Simulation summary

Formula & Symmetry & Functional & Mean distance from the Si site to its first shell of neighbours [Å] \\
\hline
Nb1 Si4 Ta2 W2 & No. 12 & DFT-r2SCAN & 2.848 \\
Au1 P2 Si4 & No. 12 & DFT-r2SCAN & 2.468 \\
Rb2 Si3 Te5 & No. 12 & DFT-r2SCAN & 2.770 \\